Calculated properties

rev-vdW-DF2 predicts that adsorbed SiH4 reacting with adsorbed I to give adsorbed SiH3 plus adsorbed HI on the Si-terminated (110) surface of Mo3Si precovered with 5.9 I per nm² (lateral cell area: 1.35 nm²) (remark: not checked against measurements; an adsorbed state may be short-lived) has a reaction energy (each species adsorbed separately) of 0.39 eV.